First-principles data

Q: What does r2SCAN+rVV10 give for AuI2 (P-1)?
A: The modulus of elasticity in shear is 7 GPa and the Young modulus is 19 GPa.

Task: estimate the r2SCAN+D4 result for Bi2Ge2Se5 (P-3m1).
Answer: calculated band gap 0.7 eV

Task: estimate the r²SCAN result for a (203)-oriented tetragonal ThMg surface (P4/nmm, #129).
Answer: E_surf 1.0 J/m²

Q: What does ensemble Monte Carlo (on r2SCAN's valleys corrected by HSE06) give for orthorhombic CaHg₂Se₂S (Cmc2₁, #36)?
A: The average electron velocity over the first 50 nm at 100 kV/cm is 2.16 10⁷ cm/s and the v_drift (electrons, F = 100 kV/cm) is 0.99 10⁷ cm/s.

Q: What does r²SCAN give for trigonal BaMgO₂ (P3₁21, #152)?
A: The modulus of elasticity in shear is 43 GPa and the Young modulus is 110 GPa.

Task: estimate the r²SCAN result for hexagonal antiperovskite NaBa₃N.
Answer: E_f -0.4 eV per atom

Q: What does HSE06 give for Sr3Sn2O7 (Cmcm)?
A: The calculated band gap is 4.1 eV.

Task: estimate the r²SCAN result for triclinic Pd₁₃Ge₂ (P1̄, #2).
Answer: modulus of elasticity in shear 33 GPa and Young modulus 92 GPa

Task: estimate the HSE06 result for ScGa3N4 (Cm) (temperature: 300).
Answer: κph at 300 K along the most thermally conductive direction, from the BTE at the HSE06 level 83.51 W/m·K, direction-averaged LTC in the isotopically pure limit at 300 K (phonon BTE at the HSE06 level) 72.42 W/m·K, 4ph share of the total scattering rate of heat-carrying phonons at 300 K (HSE06 phonon BTE) 3.0 %, thermal-conductivity-weighted median phonon mean free path at 300 K from HSE06 BTE calculations 173.2 nm, κL along a at 300 K (HSE06, BTE) 63.97 W/m·K and HSE06 phonon thermal conductivity in the b direction at 300 K from Boltzmann transport theory 83.51 W/m·K

Q: What does DD-RSH-CAM with spin-orbit coupling give for rhombohedral Mg₄ZnSe₅ (R3m, #160)?
A: The calculated DD-RSH-CAM minimum direct gap minus fundamental gap is 0.00 eV.

Task: estimate the r2SCAN+rVV10 result for rhombohedral Li₃F₂ (R3̄m, #166).
Answer: K0 46 GPa

Q: What does Boltzmann equation in r2SCAN give for rhombohedral Ba₃V₂O₈ (R3̄m, #166)?
A: The mean phonon Γ/ω (r2SCAN, 300 K) is 8.0 %.